DFT results

Compound  Symmetry  Case  Theory  Remark  Result
Ir<sub>2</sub>InSn  P4/mmm  -  DFT-LDA  -  lowest q = 0 optical phonon frequency ν<sub>opt</sub> (minus sign if imaginary) 70.42 1/cm
Mg<sub>3</sub>AgAl<sub>3</sub>Ge<sub>2</sub>  P-62m  -  DFT (PBEsol)  -  lowest q = 0 optical phonon frequency ν<sub>opt</sub> (minus sign if imaginary) 92.34 1/cm; ab-plane electron-phonon resistivity at room temperature 20.21 μΩ·cm; c-axis ρ<sub>e</sub>-ph at room temperature 17.37 μΩ·cm; electron-phonon coupling strength λ 0.403; electronic mean free path at room temperature 8.728 nm
MgYIr<sub>2</sub>Ga<sub>2</sub>  P-3m1  biaxially strained by -2% in the (0001) plane  DFT (PBEsol)  -  lowest q = 0 optical phonon frequency ν<sub>opt</sub> (minus sign if imaginary) 70.47 1/cm
Li2BaSe2  I4/mmm  on the lattice of Li2BaTe2  DFT (PBEsol)  -  lowest q = 0 optical phonon frequency ν<sub>opt</sub> (minus sign if imaginary) -26.41 1/cm
CaMoB<sub>4</sub>  P6/mmm  -  SevenNet-0 (machine-learned potential)  -  lowest q = 0 optical phonon frequency ν<sub>opt</sub> (minus sign if imaginary) -252.3 1/cm
Y<sub>2</sub>CBr<sub>2</sub>  R-3m  -  BEEF-vdW  -  lowest q = 0 optical phonon frequency ν<sub>opt</sub> (minus sign if imaginary) 74.02 1/cm
Pd<sub>2</sub>Ag<sub>2</sub>Al  I4/mmm  -  WC  -  lowest q = 0 optical phonon frequency ν<sub>opt</sub> (minus sign if imaginary) 91.20 1/cm
wurtz-kesterite Cu<sub>2</sub>ZnSiS<sub>4</sub>  -  -  r2SCAN meta-GGA  -  lowest q = 0 optical phonon frequency ν<sub>opt</sub> (minus sign if imaginary) 69.85 1/cm
In<sub>3</sub>GaAs<sub>3</sub>Bi  R3m  -  r2SCAN meta-GGA  metallic, and in good metals electrons carry most of the heat; the lattice part leaves out scattering by electrons, so may be too high  lowest q = 0 optical phonon frequency ν<sub>opt</sub> (minus sign if imaginary) 30.06 1/cm; κ<sub>l</sub>,avg (300 K) 11.47 W m⁻¹ K⁻¹; c-axis component of the lattice thermal conductivity tensor at room temperature 8.919 W m⁻¹ K⁻¹; orientation-averaged phonon thermal conductivity at room temperature for isotopically pure material 11.50 W m⁻¹ K⁻¹
Cr<sub>2</sub>AlB  P6<sub>3</sub>/mmc  -  DFT (PBEsol)  -  lowest q = 0 optical phonon frequency ν<sub>opt</sub> (minus sign if imaginary) 114.6 1/cm
Ag<sub>2</sub>Pd<sub>3</sub>Zn  P4/mmm  -  HSE12  doubtful: it relaxed to a cell whose proportions differ from the given one's by over 8%  lowest q = 0 optical phonon frequency ν<sub>opt</sub> (minus sign if imaginary) 84.10 1/cm
ScBiS  P4/nmm  -  PET-OMat-S (machine-learned potential)  -  lowest q = 0 optical phonon frequency ν<sub>opt</sub> (minus sign if imaginary) -86.09 1/cm
MAX-phase Nb<sub>2</sub>GaC  -  biaxially strained by +2.4% in the (10-10) plane  CHGNet 0.3.0 (machine-learned potential)  -  lowest q = 0 optical phonon frequency ν<sub>opt</sub> (minus sign if imaginary) 23.35 1/cm
ordered Ge<sub>0.2</sub>Si<sub>0.8</sub>C  Imm2  -  DFT (PBEsol)  -  lowest q = 0 optical phonon frequency ν<sub>opt</sub> (minus sign if imaginary) 189.1 1/cm
L12 PtPd<sub>3</sub>  -  biaxially strained by -2% in the (001) plane  EAM (force field)  -  lowest q = 0 optical phonon frequency ν<sub>opt</sub> (minus sign if imaginary) 111.4 1/cm
IrSi<sub>2</sub>  Cmce  -  PET-OMat-S (machine-learned potential)  -  lowest q = 0 optical phonon frequency ν<sub>opt</sub> (minus sign if imaginary) 90.33 1/cm